| formula | system | functional | remark | H-Cl distance at the transition state (a bond that the reaction forms) [Å] | B-O distance at the transition state (a bond that the reaction forms) [Å] | O-H distance at the transition state (a bond that the reaction breaks) [Å] | B-Cl distance at the transition state (a bond that the reaction breaks) [Å] | lower bound on the transition state's imaginary frequency [cm-1] | zero-point correction to the transition-state energy (relative to the separated reactants) [eV] |
|---|---|---|---|---|---|---|---|---|---|
| amorphous SiO$_2$ with a methylated surface, used as a model of SiOCH, having 2.8 Si-CH$_3$ and 1.4 OH per square nanometer | reaction O-H* + BCl3 → O-BCl2* + HCl, slab cell with a surface area of 1.45 nm² | r2SCAN+rVV10 | one patch of a glass that a learned potential made; the slab may have a lower form | 1.55 | 1.47 | 1.22 | 2.22 | 964 | -0.10 |